HSE06 on r²SCAN geometries run on non-crystalline InGaZnO4 formed by cooling at 270 kelvin per picosecond, O atom (bonded to 2 In and 1 Ga; 3.07 Å from the defect) at an O vacancy holding two H (charge 0; as two H on metals; the missing O was bonded to 2 In and 1 Ga; nearest metals Ga at 1.8 Å, In at 2.3 Å, Zn at 2.8 Å, In at 2.9 Å and Zn at 3.5 Å) (remark: such values missed their lab check; a learned potential made the glass; includes a lasting rearrangement of the glass) finished: quadrupole coupling C_Q of ¹⁷O = 5.98 MHz